DFT results

formula, case, theory, remark, initial-state In 1s binding-energy shift (relative to its element's mean in the defect-free film) [eV], initial-state In 1s binding-energy shift (relative to the same atom without the defect) [eV]
low-density amorphous InGaZnO4 (5.24 g/cm³), "In atom (bonded to 6 O; 2.82 Å from the defect) at interstitial H (charge -1; as a hydroxyl; nearest metals In at 2.5 Å, In at 2.7 Å, Zn at 2.8 Å, In at 2.8 Å and In at 3.1 Å)", r2SCAN, "not checked against measurements; a learned potential made the glass; metals trap two of the electrons, and in HSE06 such forms are almost never as stable as charge +1; includes a lasting rearrangement of the glass; without the cell's charged background, about 0.2 eV higher per unit of positive charge; with the core hole its sign may differ", 0.04, 0.32